crystal  symmetry  case  functional  remark  ¹³C isotropic hyperfine parameter a_iso [MHz]  b(¹³C) (where A∥ = a + 2b) [MHz]
4H-silicon carbide  P6₃mc  Oᵢ–B_Si, 4H polytype, charge 0, spin 1/2, on the hexagonal site of Si, about C1 symmetry, nucleus: C with 1 O at 1.44 Å and 3 Si at 1.86 to 1.88 Å, 3.62 Å from the atom with the most spin  r²SCAN on HSE06 geometries  in a test radical the isotropic part was over 25% off the all-electron value  14.5  3.64